Simulation summary

Within PBEsol, the Sr-Au-Bi compound SrAuBi2 (P4/nmm, tetragonal) (remark: without LO-TO splitting) is found to have a highest phonon wavenumber at q = 0 (without LO–TO splitting) of 131 cm^-1. chromium tungsten molybdenum nitride (Cr2WMoN4) (P-6m2, hexagonal) was studied in PBEsol (remark: without LO-TO splitting), where its highest phonon wavenumber at q = 0 (without LO–TO splitting) equals 631 cm^-1. Within PET-OMAD-S (machine-learned potential), the Pd-Ag compound Pd8Ag (I4/mmm, tetragonal) (remark: without LO-TO splitting) is found to have a highest phonon wavenumber at q = 0 (without LO–TO splitting) of 199 cm^-1. Within PET-OMat-S (machine-learned potential), the Ti-Ta-Ru compound Ti5TaRu6 (Immm, orthorhombic) (remark: without LO-TO splitting) is found to have a highest phonon wavenumber at q = 0 (without LO–TO splitting) of 304 cm^-1. Within PBEsol, Mg3Y3CuGe2 (P-62m) (remark: without LO-TO splitting) is found to have a highest phonon wavenumber at q = 0 (without LO–TO splitting) of 298 cm^-1. Within SevenNet-0 (machine-learned potential), the Sr-Au-Al compound Sr2Au2Al (Fdd2, orthorhombic) (remark: without LO-TO splitting) is found to have a highest phonon wavenumber at q = 0 (without LO–TO splitting) of 245 cm^-1. Within SevenNet-l3i5 (machine-learned potential), CaScAu4 (P4/mmm) (remark: without LO-TO splitting) is found to have a highest phonon wavenumber at q = 0 (without LO–TO splitting) of 215 cm^-1. the Ti-Ir-Sn compound Ti2Ir3Sn2 (R3m, rhombohedral) was studied in PBEsol (remark: without LO-TO splitting), where its highest phonon wavenumber at q = 0 (without LO–TO splitting) equals 252 cm^-1. Au4Ag3 (Immm) was studied in EAM (force field) (remark: without LO-TO splitting), where its highest phonon wavenumber at q = 0 (without LO–TO splitting) equals 159 cm^-1. Within PET-OMAD-S (machine-learned potential), the Ca-Pt-Cu-Ga compound CaPtCuGa2 (I-4m2, tetragonal) (remark: without LO-TO splitting) is found to have a highest phonon wavenumber at q = 0 (without LO–TO splitting) of 226 cm^-1. Within PET-OMat-S (machine-learned potential), the Y-Ga compound YGa4 (Imma, orthorhombic) (remark: without LO-TO splitting) is found to have a highest phonon wavenumber at q = 0 (without LO–TO splitting) of 200 cm^-1. Within rVV10, tantalum tin sulfide (TaSnS4) (C2/m, monoclinic) (remark: without LO-TO splitting) is found to have a highest phonon wavenumber at q = 0 (without LO–TO splitting) of 332 cm^-1. CrRh2 (I41/amd) was studied in PET-OMat-S (machine-learned potential) (remark: without LO-TO splitting), where its highest phonon wavenumber at q = 0 (without LO–TO splitting) equals 240 cm^-1. Within PBEsol, the Sr-Ir-Pd compound Sr4IrPd (C2/c, monoclinic) (remark: without LO-TO splitting) is found to have a highest phonon wavenumber at q = 0 (without LO–TO splitting) of 169 cm^-1. calcium zinc germanide (Ca5Zn4Ge) (P4/mmm, tetragonal) was studied in PBEsol (remark: without LO-TO splitting), where its highest phonon wavenumber at q = 0 (without LO–TO splitting) equals 187 cm^-1. the Co-Ag-Cu compound Co2AgCu (R-3m, rhombohedral) was studied in EAM (force field) (remark: without LO-TO splitting), where its highest phonon wavenumber at q = 0 (without LO–TO splitting) equals 268 cm^-1. Within PBEsol, calcium nickel arsenide (Ca6NiAs2) (P-62m, hexagonal) (remark: without LO-TO splitting) is found to have a highest phonon wavenumber at q = 0 (without LO–TO splitting) of 244 cm^-1. cesium lead fluoride (Cs2PbF6) (P-3m1, trigonal) was studied in PET-MAD-S 1.6 (machine-learned potential) (remark: without LO-TO splitting), where its highest phonon wavenumber at q = 0 (without LO–TO splitting) equals 502 cm^-1. Within PBEsol, calcium nickel silicide (CaNiSi2) (P63/mmc, hexagonal) (remark: without LO-TO splitting) is found to have a highest phonon wavenumber at q = 0 (without LO–TO splitting) of 354 cm^-1. Fe5Co3Pt2 (P4/mmm) was studied in PBEsol (remark: without LO-TO splitting), where its highest phonon wavenumber at q = 0 (without LO–TO splitting) equals 285 cm^-1. rubidium silver chloride (Rb2AgCl7) (C2/m, monoclinic) was studied in PBEsol (remark: without LO-TO splitting), where its highest phonon wavenumber at q = 0 (without LO–TO splitting) equals 354 cm^-1. the Cr-Al compound CrAl2 (I41/amd, tetragonal) was studied in PBEsol (remark: without LO-TO splitting), where its highest phonon wavenumber at q = 0 (without LO–TO splitting) equals 381 cm^-1. CaZrO3 (calcium zirconium oxide) (Cmcm, orthorhombic) was studied in rigid-ion Morse (force field) (remark: without LO-TO splitting), where its highest phonon wavenumber at q = 0 (without LO–TO splitting) equals 845 cm^-1. zirconium zinc antimonide (ZrZn2Sb) (I-4m2, tetragonal) was studied in PBEsol (remark: without LO-TO splitting), where its highest phonon wavenumber at q = 0 (without LO–TO splitting) equals 207 cm^-1.